First-principles data

a-GeS2, one H2O molecule, at one cell's bottleneck, centred 1.6 Å from the nearest atom of the undisturbed glass, closest contact H to S 2.27 Å
functional: transition-state theory on r2SCAN+rVV10
remark: not checked against measurements; a learned potential made the glass; a lower path may be missing; uncertain by an order of magnitude or more; a real film may be far more permeable
log₁₀[P/(mol m⁻¹ s⁻¹ Pa⁻¹)] (that cell, dilute gas, 200 °C): -15.8
log₁₀[P/(mol m⁻¹ s⁻¹ Pa⁻¹)] (that cell, dilute gas, 400 °C): -15.4

the first intermediate in the aqueous cleavage of the Hf-O bond of Hf(OH)3-OY(OH)2(H2O) (a cluster model of doped or mixed HfO2) by H2O2 (keeping its O-O bond), 3 further explicit waters, etchant at 1 mol/L, a path on which the metal first binds the new group; at this point: with the bond whole and a new group other than water on the metal
functional: B3LYP-D4/C-PCM
Hf–O distance to the leaving group: 2.181 Å

α-cristobalite-type SiO2(101) with a surface fluorine concentration of 4.9 × 10¹⁸ atoms m⁻², Si atom (bonded to 2 N and 2 C) of intact adsorbed SiMe2(NMe2)2, coverage 0.61 per nm²
functional: r2SCAN ΔSCF on r2SCAN+rVV10 geometries
remark: its lab check passed, but had no case like this
binding energy Eb of the silicon 2p3/2 level with respect to the vacuum level of the surface without adsorbates (calibrated to one measured line): 107.33 eV
EB(Si 2p3/2) − EB(substrate Si 2p3/2): -2.45 eV
ΔBE_initial(Si 2p3/2) vs. substrate peak: -1.88 eV
ΔBE_final(Si 2p3/2) vs. substrate peak: -0.57 eV

rhombohedral aluminum fluoride, Mn at an interstitial site
functional: DD-RSH-CAM
remark: the guest may have taken a host atom's site
nearest-neighbour Mn–F distance, charge state +5: 1.73 Å
nearest-neighbour Mn–F distance, charge state +4: 1.73 Å
nearest-neighbour Mn–F distance, charge state +3: 1.76 Å

the aqueous cleavage of the Si-O bond of Si(OH)3-OGe(OH)3 (a cluster model of SiGe's oxide) by H2F3⁻, 3 further explicit waters, etchant at 1 mol/L, associative path
functional: PBE0-D3(BJ)/SMD//B3LYP-D4
remark: this method missed its lab check; in ωB97M-V/SMD it lies below a neighboring minimum, so is no barrier from that side
Gibbs energy ΔG of transition state 2 (transfer of hydrogen) relative to the infinitely separated reactants at 25 °C: 17.1 kJ mol⁻¹
G(TS3, Si-O breaking + H transfer) − G(separated reactants) at 25 °C: 21.9 kJ mol⁻¹

HCl* → Cl* + H* on Al-terminated Ni2Al3(10-11)
functional: harmonic transition-state theory on RPBE//rev-vdW-DF2
lg(k_fwd/s⁻¹) at 200 °C: 11.9
lg(k_fwd/s⁻¹) at 300 °C: 11.9
lg(k_fwd/s⁻¹) at 400 °C: 11.9
log10 of the site-normalized backward rate constant in s⁻¹ at unit coverages, 300 °C: -5.6
log10 of the reaction probability per incident gas molecule at 300 °C: -2.0

m-hafnium oxide, Ca dopant on a Hf site next to a Ti dopant on a Hf site, in its lowest form at each charge
functional: HSE
remark: the pair may not be bound; not checked against measurements
trace of the relaxation volume tensor for q = -3, EF at the VBM: 8.9 Å^3
trace of the relaxation volume tensor for q = -3, EF at the CBM: 8.8 Å^3

gaseous Rh(NMe2)2, name: bis(dimethylamido)rhodium
functional: G0W0@ωB97X-D3(BJ)//ωB97X-D3(BJ)
remark: not checked against measurements
binding energy of occupied level 19 counted down from the HOMO, degenerate levels counted once: 19.8 eV
binding energy of occupied level 20 counted down from the HOMO, degenerate levels counted once: 22.6 eV
binding energy of occupied level 21 counted down from the HOMO, degenerate levels counted once: 27.1 eV

Ni3Al in Pm-3m, randomly placed Al atoms on Ni sites, 2.9 per 100 lattice sites, or 4% of the Ni sites, begun with parallel moments
functional: GGA-PBEsol
typical Al–Al NN distance: 3.25 Å
typical dNN(Al→Ni): 2.45 Å
typical Ni–Ni NN distance: 2.46 Å

ZrO2 (polar orthorhombic Pca2₁) doped with Ga on 6.25% of the cation sublattice and charge-balanced by vacancies on 1.56% of O sites, (001) film at 0% biaxial strain, one quasi-random Zr30Ga2O63 cell, uniform polarization reversal with oxygen crossing the cation planes, through Pbcm
functional: r²SCAN
remark: not checked against measurements
polarization reversal barrier: 143.3 meV per formula unit
energy of the switched state relative to the initial state, with the dopant sites unchanged: 9.6 meV per formula unit
switched charge density along c divided by two (Ps): 73.1 μC/cm2

structurally rearranged amorphous Si3N4 surface bearing NH2 and NH groups, one impact of a neutral 25 eV He atom, incident along the normal, aimed at a point 0.1 Å from the highest Si atom, on a line that passes 0.60 Å from H 0.7 Å above the top and 0.66 Å from N at the top, slab at 0 K, at the moment of the greatest force on the projectile
functional: r²SCAN
remark: not checked against measurements; one trajectory, not a mean; a learned potential made the glass
potential energy U, with U = 0 for the slab at rest and the projectile infinitely far away: 10.70 eV

NiCl2* + H* → NiCl* + HCl* over the Ni/Si-terminated (111) face of NiSi at an initial H coverage of 2.6 nm⁻², 1.16 nm² cell
functional: rev-vdW-DF2
remark: this method puts whole depositions too far uphill; the layer rearranges into a higher form than its reference, and a lower one may exist; it may split as it lands
ΔE_rxn (species adsorbed separately): 0.98 eV

Si2Cl6* → SiCl2SiCl3* + Cl* over Si-terminated TaSi2(10-12) in the presence of 6.5 CH3O per nm², 1.53 nm² cell
functional: RPBE//rev-vdW-DF2
remark: the surface itself rearranges; the barrier may be too low, as DFT didn't follow the whole path; the reactant is unbound in this method, so this means little
forward barrier Ea,fwd, referenced to the adsorbed reactant: 1.84 eV

cubic zinc-blende ZnO with 4.17% of the cations substituted by Li and 4.17% by Al, stress-free, one quasi-random Zn44Li2Al2O48 cell
functional: HSE06 on r2SCAN+rVV10 geometries
remark: not checked against measurements
highest occupied level relative to that of the wurtzite phase, aligned at the anions: 0.08 eV
conduction band edge position relative to the wurtzite conduction band edge, aligned at the anions: -0.14 eV

amorphous gallium zinc oxide with an atomic Ga:Zn ratio of 1:5, O atom (bonded to 1 Ga and 2 Zn; 3.34 Å from the defect) at an O vacancy holding one H (charge -1; as H on metal; the missing O was bonded to 1 Ga and 3 Zn; nearest metals Zn at 1.6 Å, Zn at 2.2 Å, Zn at 2.2 Å, Ga at 2.3 Å and Zn at 3.3 Å)
functional: r²SCAN
remark: not checked against measurements; a learned potential made the glass; it may ionize in a larger cell; metals trap two of the electrons, and in HSE06 such forms are almost never as stable as charge +1; without the cell's charged background, about 0.2 eV higher per unit of positive charge; with the core hole its sign may differ
initial-state O 1s core-level binding energy shift relative to the O average in the defect-free film: -0.62 eV
change in the atom's initial-state O 1s binding energy on introducing the defect: -0.12 eV

zircon (ZrSiO4), B dopant on a Si site
functional: r2SCAN with HSE06 band edges
remark: this method missed its lab check
highest thermodynamically stable charge state: 1 e
lowest value of q among the stable charge states: -1 e

transition state of the gas-phase abstraction WH2Cp2 + O → WHCp2 + OH, triplet path
functional: ωB97X-D3(BJ)
absolute value of the imaginary frequency: 1119 cm^-1
internuclear distance R(W–O) of the additional bond between the two reactant fragments: 1.89 Å
Mayer bond order of the extra tungsten–oxygen bond connecting the two reactant fragments: 1.40
Hirshfeld fragment charge (first reactant): 0.34 e
net spin population (α − β) on the first reactant moiety: 1.39

RuCl2(CO)3 adsorbed on Ru(0001) precovered with 23.9 B per nm², 1.59 nm² cell
functional: RPBE//rev-vdW-DF2
remark: the same calculation in rev-vdW-DF2 missed its lab check on clean surfaces; an adsorbed state may be short-lived; the search may have missed a lower arrangement of the layer
adsorption energy (negative values indicate binding): -1.51 eV

otherwise adsorbate-free Ge(111)-2×2 with adatoms, reaction H* + H* → H2(g) (recombinative desorption) at an adatom and the nearest rest atom (Ge-H and Sn-H), 1.66 nm² cell
functional: RPBE//r2SCAN+rVV10
remark: not checked against measurements
overall reaction energy, products separated: -0.28 eV
reaction energy to the adsorbed products, before desorption: -0.26 eV
ΔE_des of the gaseous product: -0.02 eV

Mg adatom on clean anatase-TiO2(101), single-adatom limit
functional: GGA-PBEsol
remark: the same calculation in r2SCAN+rVV10 missed its lab check on barriers; the adatom is metastable, as it's lower once it enters or rearranges the surface; it may sink or react before it hops; it lies within the top layers, so is no ordinary adatom
adatom migration barrier for hopping in the most favorable direction: 1.864 eV
activation energy for adatom hopping in the second easiest direction: 2.624 eV

zinc-blende gallium antimonide, Cu dopant on a Ga site, net spin 1 μB at charge -1 and 0 μB at charge -2
functional: HISS
remark: depends on the cell's size; this method missed its lab check
(-/2-) thermodynamic transition level above the valence band edge: 0.26 eV
(-/2-) thermodynamic transition level below the conduction band edge: 0.82 eV

hydroxylated wurtzite ZnO(0001) with 5.6 bridging OH per nm², etch step *Zn + *OH + HF(g) + HF(g) → *Zn-F + HF(g) + H2O(g) (HF turning OH into H2O, with a second HF as the proton's relay), 1.08 nm² cell
functional: HSE06-D3(BJ)//r2SCAN+rVV10
remark: not checked against measurements; the polar slab has an unscreened field
reaction energy from separated reactants to separated products: -0.42 eV
reaction energy ΔE at the most favourable site found (isolated reactants to isolated products): -0.49 eV

Cu interstitial near the amorphous HfO2/amorphous InGaZn4O7 interface, 1.7 Å into the amorphous InGaZn4O7 from interface 2, bonded to 4 O at charge +3, bonded to 3 O + 2 Zn at charge +1
functional: HSE
remark: one site in one model; the glass itself may hold the carrier; includes a wider rearrangement of the stack; the defect moves or rebonds away from this site; its depth differs with its charge
Fermi level above the amorphous InGaZn4O7 VBM at which charge states +3 and +2 have equal formation energy: 0.68 eV
energy from the +3/+2 transition level up to the amorphous InGaZn4O7 CBM: 1.79 eV
Fermi level above the amorphous HfO2 VBM at which charge states +3 and +2 have equal formation energy: 0.71 eV
energy from the +3/+2 transition level up to the amorphous HfO2 CBM: 4.85 eV

an adlayer of RuCp on Al/Ru-terminated RuAl(110), 1.01 nm² cell
functional: rev-vdW-DF2
remark: not checked against measurements
mean reaction energy per adsorbate for forming the adlayer from Ru(s), CH4(g) and H2(g), at 1.0 nm⁻²: 4.90 eV
mean reaction energy per adsorbate for forming the adlayer from Ru(s), CH4(g) and H2(g), at 2.0 nm⁻²: 4.95 eV
mean reaction energy per adsorbate for forming the adlayer from Ru(s), CH4(g) and H2(g), at 3.0 nm⁻²: 5.06 eV
mean reaction energy per adsorbate for forming the adlayer from Ru(s), CH4(g) and H2(g), at 3.9 nm⁻²: 5.07 eV